First-principles data

[DFT-HSE06] cubic Ru-Pd-Ga compound RuPdGa₂ (110) (space group Fm-3m), 10.7 Å thick (remark: doubtful): density of states N(E) averaged over approximately E_F ± 0.2 eV = 0.272 states/eV per atom